Relaxed structures from a DFT study of an O vacancy holding one H in amorphous In-Sn-Zn oxide (In:Sn:Zn = 4:1:1)

They can include metastable forms and reference structures, such as a clean host or a free molecule. Learned potentials proposed many of the starting structures, and made any amorphous part.

A periodic cell (HIn40O89Sn10Zn10, charge +1), relaxed in HSE06:
150
Lattice="12.619 0 0 0 12.619 0 0 0 12.619" pbc="T T T"
O 12.122 2.849 0.117
O 0.226 9.334 0.082
O 9.565 7.732 0.263
O 9.214 0.758 0.39
Zn 2.336 0.894 0.418
In 11.926 4.937 0.426
O 7.616 10.102 0.41
H 4.872 0.287 0.684
In 12.419 11.256 0.769
O 3.443 9.847 0.892
O 7.289 5.3 1.002
O 4.62 4.98 1.127
O 11.909 6.896 1.136
In 4.17 7.958 1.052
In 2.804 3.999 1.221
O 4.062 0.379 1.256
O 10.062 4.447 1.252
O 10.37 10.954 1.442
O 11.786 0.568 1.615
O 1.752 2.171 1.817
O 6.755 2.465 1.836
Zn 9.983 7.615 2.121
Sn 9.875 0.127 2.247
Sn 12.433 2.337 2.15
In 3.578 11.268 2.34
Sn 6.216 4.405 2.392
In 7.575 10.356 2.564
O 1.199 11.094 2.55
O 5.506 10.523 2.718
O 12.161 4.163 2.825
O 2.106 5.245 2.811
In 0.447 6.8 2.811
O 7.942 12.46 2.827
O 4.955 7.696 2.92
O 2.236 7.887 2.87
O 9.648 1.997 3.118
O 9.288 9.19 3.157
Sn 3.931 1.942 3.255
In 9.861 4.428 3.296
O 12.212 8.711 3.392
Sn 7.49 1.742 3.604
O 9.589 6.453 3.554
O 3.125 0.159 3.816
O 7.697 3.913 3.799
O 5.006 4.844 3.936
Sn 1.388 9.424 3.914
In 3.593 6.481 3.975
O 12.531 1.691 4.11
O 10.498 12.151 4.116
In 0.909 12.507 4.086
In 10.848 10.092 4.223
O 3.214 10.171 4.213
Sn 5.127 9.275 4.268
O 5.651 1.595 4.417
O 7.119 9.263 4.446
In 1.164 4.393 4.499
O 12.561 6.145 4.697
O 2.693 2.771 4.817
In 8.615 7.812 4.836
In 10.345 1.497 5.13
O 0.145 10.724 5.071
O 10.039 3.787 5.334
O 8.22 1.652 5.488
O 4.594 7.782 5.604
In 4.259 3.874 5.688
O 2.778 5.496 5.67
O 7.484 6.334 5.733
O 1.558 8.412 5.693
O 10.401 8.624 5.804
O 5.214 10.615 5.783
In 3.626 11.893 5.822
In 7.903 4.325 5.985
O 1.631 0.032 6.087
Zn 0.943 1.925 6.146
In 12.286 7.622 6.169
O 0.468 3.84 6.362
Zn 6.987 10.435 6.467
O 11.596 1.297 6.719
O 6.07 3.51 6.706
In 6.536 1.364 6.848
O 4.397 0.905 6.93
In 11.117 4.369 7.009
O 7.839 8.814 7.032
In 6.254 7.427 7.056
In 3.153 8.414 7.078
In 0.678 10.973 7.138
O 7.228 12.069 7.304
O 2.78 10.521 7.418
In 1.65 5.156 7.626
O 3.415 3.833 7.683
O 12.174 6.069 7.651
O 9.021 4.514 7.849
O 12.287 9.177 7.766
In 9.777 8.983 7.897
O 1.351 1.977 8.138
Sn 3.28 1.758 8.31
O 4.815 8.295 8.325
O 6.492 5.877 8.404
O 9.971 10.922 8.409
O 2.142 7.131 8.482
O 7.721 1.719 8.585
Sn 12.032 1.418 8.66
O 11.29 3.319 8.811
In 5.13 4.454 8.817
O 0.025 12.065 8.812
In 8.566 12.393 8.836
O 9.816 7.216 8.886
Zn 8.303 6.077 9.038
Zn 0.851 8.584 9.181
Zn 3.398 10.974 9.244
O 4.855 2.463 9.307
In 9.203 2.933 9.253
Zn 11.439 6.319 9.505
O 10.24 1.014 9.601
O 1.439 4.643 9.673
O 3.156 0.331 9.762
Zn 11.287 10.97 9.85
O 1.662 10.187 9.988
O 4.386 5.657 10.426
In 4.96 8.192 10.377
O 6.902 9.072 10.439
Zn 1.278 12.357 10.394
O 0.166 1.502 10.576
O 0.203 7.379 10.582
In 2.215 6.247 10.695
O 4.447 10.298 10.72
O 8.132 11.788 10.758
O 7.74 6.037 10.998
O 10.511 9.43 10.96
In 1.135 3.217 11.098
In 4.705 1.771 11.199
O 9.123 3.008 11.366
O 10.891 5.798 11.383
In 6.338 10.959 11.362
O 11.286 11.951 11.614
In 10.815 1.407 11.709
O 6.146 3.232 11.682
O 3.092 7.818 11.711
In 2.184 9.791 11.924
O 2.924 2.501 11.998
In 5.824 5.321 11.986
Sn 11.465 7.992 12.001
In 7.757 8.061 11.972
O 5.948 0.376 12.062
In 9.449 10.931 12.133
In 9.001 5.011 12.256
O 1.542 11.945 12.316
O 1.429 4.909 12.443
O 5.722 7.49 12.354
In 7.51 1.866 12.513

A periodic cell (HIn40O89Sn10Zn10, charge +1), relaxed in r2SCAN:
150
Lattice="12.619 0 0 0 12.619 0 0 0 12.619" pbc="T T T"
O 9.65 7.54 0.057
O 0.428 9.357 0.102
O 12.168 2.797 0.211
H 5.99 3.112 0.235
In 11.702 4.911 0.28
O 9.514 0.643 0.508
Zn 2.328 1.043 0.506
O 7.894 9.977 0.464
In 0.006 11.265 0.833
O 4.131 5.714 0.917
O 3.547 9.889 0.931
In 2.68 4.291 1.08
O 7.018 5.125 1.065
O 11.887 6.857 1.07
In 4.087 7.892 1.09
O 9.909 4.363 1.197
O 4.021 0.718 1.41
O 6.99 2.173 1.621
O 10.652 10.899 1.614
O 12.083 0.538 1.88
O 1.918 2.424 1.921
Zn 9.925 7.39 1.953
Sn 12.548 2.429 2.24
In 3.711 11.403 2.288
Sn 10.095 0.083 2.38
Sn 6.042 4.14 2.519
In 7.619 10.218 2.529
O 1.296 11.052 2.569
O 12.047 4.234 2.83
In 0.388 6.73 2.822
O 2.23 7.855 2.811
O 8.14 12.287 2.784
O 2.046 5.261 2.854
O 5.61 10.758 2.874
O 4.936 7.875 2.98
O 9.391 9.006 3.03
Sn 3.871 1.881 3.12
O 9.703 1.926 3.242
In 9.769 4.228 3.267
O 9.576 6.276 3.438
O 12.286 8.642 3.402
Sn 7.451 1.498 3.492
O 3.033 0.181 3.838
O 7.618 3.671 3.822
Sn 1.477 9.403 3.889
In 3.604 6.595 4.01
O 5.109 5.08 4.096
In 10.881 10.009 4.111
In 0.783 12.485 4.062
O 5.567 1.552 4.203
O 0.087 1.839 4.197
O 10.683 12.129 4.246
O 7.182 9.101 4.318
Sn 5.225 9.4 4.345
O 3.287 10.208 4.272
In 1.177 4.376 4.527
O 2.861 2.881 4.62
In 8.682 7.711 4.675
O 12.504 6.105 4.762
O 0.176 10.645 5.05
In 10.142 1.396 5.311
O 8.024 1.168 5.436
O 9.903 3.661 5.426
O 4.62 7.845 5.65
In 4.309 3.934 5.67
O 2.756 5.534 5.706
O 1.605 8.354 5.675
O 7.637 6.327 5.781
O 10.35 8.598 5.782
In 3.585 11.907 5.769
O 5.331 10.758 5.911
In 7.873 4.308 6.045
O 1.573 0.048 6.079
Zn 0.833 1.887 6.148
In 12.281 7.652 6.171
O 0.466 3.82 6.382
O 11.558 1.163 6.734
O 6.093 3.416 6.709
O 4.4 0.907 6.931
In 6.48 1.289 6.949
In 11.102 4.422 6.971
In 6.285 7.414 6.968
In 3.16 8.464 7.099
In 0.617 10.999 7.111
O 7.684 8.944 7.185
O 2.734 10.563 7.384
Zn 6.347 10.293 7.489
O 3.429 3.825 7.648
In 1.628 5.229 7.59
O 12.124 6.104 7.702
In 9.673 8.989 7.848
O 12.244 9.197 7.766
O 9.008 4.56 7.936
O 1.356 1.971 8.118
O 8.07 1.645 8.234
Sn 3.299 1.813 8.323
O 6.444 5.866 8.324
O 4.938 8.576 8.265
O 2.126 7.23 8.519
O 9.963 10.926 8.455
O 6.614 11.861 8.56
Sn 12.05 1.409 8.658
O 11.335 3.301 8.734
O 0.016 12.068 8.834
In 5.056 4.505 8.864
O 9.703 7.286 8.988
In 8.655 12.404 8.973
Zn 8.223 6.093 9.081
Zn 0.757 8.601 9.223
Zn 3.289 11.033 9.169
In 9.286 2.982 9.307
O 4.883 2.499 9.397
O 1.56 4.687 9.607
Zn 11.235 6.229 9.572
O 10.302 1.044 9.71
O 3.135 0.392 9.8
Zn 11.349 10.941 9.878
O 1.562 10.238 10.001
O 6.947 9.187 10.308
O 4.372 5.827 10.366
In 4.959 8.252 10.352
Zn 1.245 12.372 10.444
O 0.206 1.532 10.575
O 0.02 7.321 10.59
O 4.353 10.35 10.607
In 2.166 6.343 10.68
In 6.322 11.173 10.676
In 1.062 3.317 11.017
O 7.598 6.01 11.018
O 10.533 9.525 11.02
O 8.273 12.059 11.023
O 10.653 5.088 11.082
In 4.494 1.659 11.271
O 8.79 2.78 11.351
O 3.09 7.926 11.604
O 11.479 11.924 11.681
O 5.902 0.313 11.757
In 10.957 1.36 11.752
O 5.753 3.31 11.933
In 7.816 8.174 11.883
In 2.402 9.933 11.872
O 2.81 2.649 12.005
In 5.664 5.553 12.069
Sn 11.571 8.181 12.084
In 8.728 4.764 12.231
O 1.221 5.027 12.329
O 5.762 7.697 12.323
In 9.577 10.986 12.31
O 1.688 12.055 12.346
In 7.637 1.275 12.392

A periodic cell (HIn40O89Sn10Zn10, charge +1), relaxed in HSE06:
150
Lattice="12.619 0 0 0 12.619 0 0 0 12.619" pbc="T T T"
O 9.673 7.615 0.087
O 0.434 9.367 0.114
O 12.151 2.804 0.199
H 6.023 3.113 0.214
In 11.695 4.919 0.269
O 9.549 0.682 0.481
Zn 2.359 1.043 0.544
O 7.901 9.968 0.482
In 0.025 11.275 0.829
O 4.098 5.709 0.937
O 3.539 9.888 0.955
In 2.647 4.3 1.105
O 6.991 5.085 1.081
O 11.908 6.857 1.07
In 4.08 7.895 1.103
O 9.899 4.407 1.181
O 4.028 0.711 1.475
O 10.663 10.91 1.549
O 7.013 2.145 1.581
O 12.089 0.544 1.842
O 1.908 2.45 1.921
Zn 9.934 7.436 1.976
Sn 12.547 2.417 2.226
Sn 10.122 0.074 2.337
In 3.737 11.396 2.315
Sn 6.02 4.127 2.533
In 7.633 10.232 2.537
O 1.323 11.077 2.584
O 8.169 12.294 2.725
In 0.385 6.785 2.828
O 2.218 7.879 2.845
O 12.031 4.194 2.852
O 2.01 5.291 2.854
O 5.625 10.752 2.894
O 4.903 7.898 2.994
O 9.418 9.054 3.072
Sn 3.965 1.875 3.169
O 9.749 1.929 3.191
In 9.779 4.254 3.241
Sn 7.514 1.506 3.427
O 9.565 6.296 3.438
O 12.298 8.697 3.408
O 7.631 3.669 3.78
O 3.101 0.187 3.885
Sn 1.485 9.43 3.913
In 3.589 6.619 4.01
O 5.098 5.122 4.075
In 0.886 12.498 4.081
O 5.665 1.467 4.244
O 0.101 1.795 4.178
In 10.899 10.027 4.172
O 10.658 12.118 4.207
O 7.178 9.073 4.278
O 3.298 10.213 4.29
Sn 5.236 9.399 4.358
In 1.16 4.413 4.52
O 2.903 2.909 4.598
In 8.692 7.73 4.682
O 12.507 6.15 4.751
O 0.199 10.689 5.063
In 10.211 1.402 5.239
O 8.113 1.176 5.35
O 9.914 3.687 5.4
In 4.286 4.017 5.66
O 2.73 5.565 5.702
O 4.621 7.851 5.666
O 1.599 8.389 5.695
O 7.647 6.348 5.78
O 10.357 8.601 5.811
In 3.621 11.892 5.803
O 5.348 10.737 5.926
In 7.895 4.344 5.996
O 1.623 0.05 6.106
Zn 0.837 1.893 6.146
In 12.291 7.657 6.2
O 0.463 3.837 6.363
O 6.104 3.459 6.579
O 11.568 1.191 6.712
In 6.481 1.387 6.684
O 4.439 0.91 6.939
In 11.088 4.404 6.975
In 6.271 7.385 6.973
In 3.159 8.455 7.112
In 0.665 10.994 7.119
O 7.649 8.915 7.172
O 2.767 10.551 7.41
O 3.434 3.848 7.629
In 1.609 5.22 7.603
Zn 6.285 10.233 7.555
O 12.111 6.083 7.695
O 12.29 9.21 7.768
O 8.964 4.508 7.92
In 9.609 8.971 7.853
O 1.364 1.987 8.113
O 7.965 1.541 8.162
Sn 3.307 1.815 8.3
O 6.41 5.829 8.313
O 4.924 8.53 8.293
O 2.119 7.215 8.516
O 9.905 10.895 8.459
Sn 12.036 1.405 8.637
O 11.267 3.264 8.707
O 6.579 11.689 8.723
O 0.01 12.078 8.807
In 4.978 4.554 8.91
O 9.671 7.253 8.944
In 8.565 12.344 8.976
Zn 8.193 6.049 9.095
In 9.201 2.878 9.218
Zn 0.773 8.617 9.242
Zn 3.314 11.046 9.206
O 4.813 2.562 9.412
O 1.58 4.681 9.622
Zn 11.21 6.249 9.582
O 10.271 1.011 9.674
O 3.137 0.402 9.772
Zn 11.323 10.953 9.84
O 1.573 10.258 10.024
O 4.363 5.865 10.406
In 4.947 8.232 10.386
O 6.926 9.132 10.381
Zn 1.232 12.373 10.448
O 0.191 1.554 10.542
O 0.015 7.331 10.601
In 2.141 6.348 10.697
O 4.346 10.316 10.656
In 6.317 11.118 10.767
In 1.088 3.302 11.031
O 10.565 9.522 11.011
O 10.639 5.128 11.105
O 7.589 6.004 11.054
O 8.275 12.038 11.058
In 4.507 1.67 11.253
O 8.704 2.776 11.271
O 3.065 7.921 11.624
In 10.98 1.334 11.716
O 11.502 11.919 11.652
O 5.9 0.323 11.753
O 5.697 3.338 11.95
In 7.8 8.142 11.943
In 2.411 9.938 11.89
O 2.814 2.619 12.007
In 5.647 5.547 12.114
Sn 11.585 8.196 12.098
In 8.721 4.709 12.199
O 1.217 5.011 12.325
In 9.594 10.953 12.29
In 7.66 1.234 12.377
O 5.747 7.675 12.37
O 1.699 12.066 12.354

A periodic cell (HIn40O89Sn10Zn10, charge +1), relaxed in r2SCAN:
150
Lattice="12.619 0 0 0 12.619 0 0 0 12.619" pbc="T T T"
O 9.643 7.606 0.073
O 0.393 9.38 0.093
O 12.116 2.804 0.208
In 11.661 4.892 0.182
Zn 2.477 1.018 0.297
O 9.512 0.638 0.531
H 3.894 5.816 0.531
O 7.866 10.008 0.485
O 3.563 10.015 0.838
In 12.614 11.286 0.835
In 2.726 4.319 0.975
O 6.856 5.105 0.975
O 11.91 6.822 0.986
In 4.026 8.047 1.077
O 9.872 4.489 1.201
O 3.994 0.632 1.409
O 7.128 2.274 1.662
O 4.423 3.397 1.726
O 10.637 10.904 1.654
O 1.908 2.381 1.774
O 12.04 0.532 1.873
Zn 9.925 7.344 1.943
Sn 12.58 2.406 2.197
In 3.7 11.396 2.309
Sn 10.072 0.087 2.422
Sn 6.179 4.032 2.516
O 1.314 11.065 2.545
In 7.62 10.222 2.552
O 2.087 5.297 2.745
In 0.424 6.746 2.722
O 2.266 7.888 2.719
O 12.069 4.197 2.824
O 8.087 12.318 2.783
O 4.94 7.835 2.914
O 5.6 10.72 2.875
Sn 3.713 1.897 2.978
O 9.37 8.985 3.01
O 9.688 1.907 3.31
In 9.844 4.223 3.29
O 12.293 8.65 3.317
Sn 7.468 1.537 3.537
O 9.639 6.274 3.464
O 7.736 3.728 3.84
Sn 1.471 9.393 3.849
O 3.062 0.18 3.865
O 5.535 2.114 3.879
O 5.137 5.01 3.97
In 3.649 6.542 3.972
O 0.162 1.821 4.147
In 10.876 10.001 4.055
In 0.828 12.482 4.057
O 3.285 10.18 4.245
O 7.173 9.072 4.316
Sn 5.223 9.363 4.339
O 10.587 12.104 4.298
O 2.843 2.921 4.51
In 1.207 4.39 4.453
O 12.568 6.125 4.664
In 8.689 7.696 4.664
O 0.175 10.647 5.002
In 9.999 1.344 5.407
O 7.879 1.166 5.485
O 9.915 3.635 5.466
In 4.383 3.835 5.591
O 2.818 5.484 5.648
O 4.634 7.796 5.611
O 1.602 8.328 5.612
O 10.359 8.595 5.737
O 7.639 6.34 5.791
In 3.567 11.862 5.76
O 5.309 10.713 5.906
O 1.547 0.065 6.099
Zn 0.754 1.904 6.117
In 7.911 4.327 6.088
In 12.279 7.623 6.115
O 0.482 3.849 6.319
O 4.37 0.964 6.702
O 11.51 1.202 6.74
O 6.137 3.433 6.693
In 11.129 4.396 6.986
In 6.298 7.422 6.995
In 3.163 8.449 7.04
In 0.576 11.002 7.08
O 7.687 8.977 7.206
In 6.404 1.351 7.277
O 2.685 10.527 7.314
In 1.697 5.205 7.53
Zn 6.349 10.327 7.488
O 3.491 3.811 7.664
O 12.131 6.107 7.654
O 12.194 9.202 7.702
In 9.701 9.025 7.804
O 9.051 4.598 7.978
O 1.312 2.041 8.098
O 8.204 1.692 8.235
Sn 3.26 1.752 8.172
O 4.937 8.647 8.209
O 6.466 5.865 8.337
O 2.086 7.258 8.441
O 9.957 10.962 8.454
O 6.606 11.951 8.539
Sn 12.032 1.412 8.666
O 11.378 3.317 8.77
O 12.601 12.072 8.812
O 5.06 2.19 9.024
In 5.149 4.438 8.978
O 9.715 7.335 8.96
In 8.677 12.439 9.022
Zn 8.23 6.152 9.094
Zn 0.703 8.59 9.149
Zn 3.252 10.997 9.093
In 9.332 3.064 9.396
Zn 11.214 6.239 9.522
O 3.071 0.322 9.598
O 1.569 4.746 9.551
O 10.311 1.085 9.78
O 1.522 10.202 9.931
Zn 11.347 10.941 9.885
O 4.311 6.112 10.229
In 4.923 8.291 10.311
O 6.876 9.269 10.346
Zn 1.281 12.394 10.358
O 0.225 1.526 10.577
In 2.145 6.419 10.611
O 12.604 7.33 10.555
O 4.31 10.379 10.567
In 6.246 11.268 10.681
In 1.106 3.317 10.894
O 5.713 3.814 10.984
O 10.565 5.065 11.006
O 7.617 6.176 11.049
O 10.498 9.542 11.005
In 4.718 1.99 11.089
O 8.223 12.072 11.05
O 8.712 2.831 11.396
O 5.892 0.49 11.73
O 2.998 7.959 11.698
O 11.447 11.903 11.697
In 10.997 1.331 11.791
O 2.883 2.627 11.813
In 2.34 9.976 11.824
In 7.78 8.231 11.893
In 5.611 5.639 11.952
Sn 11.548 8.2 12.061
In 8.634 4.803 12.245
O 1.217 4.98 12.252
In 9.553 10.992 12.328
O 1.645 12.057 12.267
O 5.691 7.728 12.355
In 7.653 1.315 12.462

A periodic cell (HIn40O89Sn10Zn10, charge +1), relaxed in HSE06:
150
Lattice="12.619 0 0 0 12.619 0 0 0 12.619" pbc="T T T"
O 9.659 7.635 0.091
O 0.383 9.383 0.103
O 12.112 2.807 0.22
In 11.665 4.889 0.174
Zn 2.488 1.003 0.303
O 9.519 0.66 0.512
H 3.887 5.798 0.51
O 7.892 9.99 0.512
In 12.611 11.282 0.848
O 3.537 10.02 0.851
In 2.721 4.318 0.995
O 6.843 5.077 0.97
O 11.933 6.812 0.982
In 4.035 8.07 1.073
O 9.882 4.503 1.2
O 3.985 0.619 1.433
O 10.627 10.922 1.621
O 7.133 2.267 1.655
O 4.411 3.39 1.731
O 12.011 0.545 1.829
O 1.904 2.379 1.777
Zn 9.925 7.38 1.962
Sn 12.584 2.388 2.202
In 3.718 11.39 2.323
Sn 10.065 0.085 2.405
Sn 6.173 4.011 2.509
In 7.631 10.231 2.564
O 1.315 11.074 2.561
O 2.072 5.312 2.737
In 0.431 6.788 2.718
O 2.26 7.899 2.75
O 8.084 12.327 2.767
O 12.061 4.146 2.873
O 4.912 7.833 2.911
O 5.603 10.692 2.87
Sn 3.718 1.896 2.981
O 9.385 9.016 3.052
O 9.687 1.896 3.308
In 9.84 4.235 3.284
O 12.298 8.688 3.319
Sn 7.483 1.545 3.526
O 9.621 6.282 3.463
O 5.548 2.115 3.844
O 7.738 3.729 3.817
O 3.101 0.177 3.885
O 5.127 5.004 3.95
Sn 1.472 9.403 3.869
In 3.647 6.537 3.965
O 0.174 1.761 4.133
In 10.885 10.009 4.101
In 0.898 12.472 4.08
O 3.288 10.181 4.245
O 7.162 9.038 4.284
Sn 5.222 9.348 4.333
O 10.545 12.089 4.282
In 1.2 4.42 4.446
O 2.849 2.936 4.492
O 12.582 6.163 4.646
In 8.691 7.699 4.673
O 0.183 10.668 5.018
In 9.996 1.332 5.388
O 7.886 1.166 5.466
O 9.902 3.648 5.463
In 4.376 3.853 5.578
O 2.811 5.489 5.639
O 4.632 7.796 5.61
O 1.593 8.353 5.631
O 7.643 6.345 5.797
O 10.364 8.587 5.756
In 3.59 11.85 5.774
O 5.315 10.695 5.889
O 1.577 0.058 6.117
Zn 0.733 1.903 6.108
In 7.91 4.337 6.079
In 12.286 7.621 6.132
O 0.475 3.861 6.3
O 6.142 3.42 6.634
O 4.388 0.944 6.721
O 11.487 1.231 6.742
In 11.116 4.379 6.987
In 6.292 7.417 6.994
In 3.167 8.439 7.043
In 0.607 10.994 7.091
O 7.679 8.965 7.195
In 6.408 1.378 7.271
O 2.705 10.513 7.317
In 1.687 5.192 7.53
Zn 6.354 10.328 7.478
O 3.493 3.816 7.647
O 12.123 6.089 7.641
O 12.217 9.209 7.704
In 9.677 9.017 7.806
O 9.032 4.57 7.982
O 1.312 2.047 8.081
O 8.193 1.657 8.246
Sn 3.256 1.75 8.155
O 4.935 8.627 8.212
O 6.448 5.848 8.318
O 2.085 7.244 8.429
O 9.935 10.943 8.463
O 6.614 11.929 8.556
Sn 12.03 1.418 8.665
O 11.354 3.306 8.759
O 12.595 12.083 8.796
O 9.699 7.324 8.934
O 5.037 2.214 9.012
In 5.1 4.476 8.989
In 8.675 12.425 9.04
Zn 8.215 6.13 9.099
Zn 3.255 10.998 9.106
Zn 0.715 8.585 9.152
In 9.315 3.036 9.389
Zn 11.201 6.251 9.527
O 3.055 0.32 9.561
O 1.608 4.744 9.556
O 10.317 1.089 9.8
O 1.528 10.204 9.941
Zn 11.341 10.938 9.875
O 4.314 6.158 10.233
In 4.934 8.305 10.318
O 6.873 9.267 10.383
Zn 1.279 12.399 10.355
O 0.234 1.549 10.563
In 2.158 6.423 10.615
O 12.604 7.333 10.564
O 4.324 10.376 10.576
In 6.25 11.272 10.675
In 1.149 3.314 10.895
O 5.645 3.856 10.964
O 10.565 5.085 11.025
O 10.515 9.537 11.017
In 4.74 2.008 11.071
O 7.621 6.187 11.073
O 8.226 12.048 11.057
O 8.624 2.873 11.359
O 5.916 0.518 11.702
O 2.984 7.961 11.717
O 11.458 11.89 11.691
In 11.05 1.301 11.807
O 2.898 2.587 11.8
In 2.324 9.972 11.835
In 7.777 8.23 11.92
In 5.613 5.652 11.962
Sn 11.554 8.197 12.069
In 8.638 4.803 12.249
O 1.232 4.956 12.25
In 9.558 10.98 12.322
O 1.632 12.05 12.27
O 5.686 7.728 12.37
In 7.668 1.327 12.459
